Calculated properties

rhombohedral CdAlBiTe in #160 was studied in B3LYP, where its net magnetic moment μ equals 0.00 μB/atom.
Within DFT-r2SCAN, orthorhombic Ti₃AlO in #63 (remark: the magnetic order is undecided) is found to have a net magnetic moment μ of 0.00 μB/atom.
tetragonal Ta₅Sb₄ in #87 was studied in r²SCAN+rVV10, where its net magnetic moment μ equals 0.00 μB/atom.
monoclinic CdZn₂S₃ in #9 was studied in DFT-HSE06, where its net magnetic moment μ equals 0.00 μB/atom.